Calculated properties

Calculations on AlCl3 adsorbed on clean (0001) surface of ruthenium (cell footprint 1.01 nm²) with r2SCAN+rVV10 yield a shortest Al–Ru distance between the molecule and the surface (Al in the molecule, Ru in the surface) of 2.49 Å, a shortest Cl–Ru distance between the molecule and the surface (Cl in the molecule, Ru in the surface) of 2.46 Å, a maximum Al-Cl bond strain in the molecule on adsorption of 10 % and a Bader net charge of the adsorbate of 0.07 e.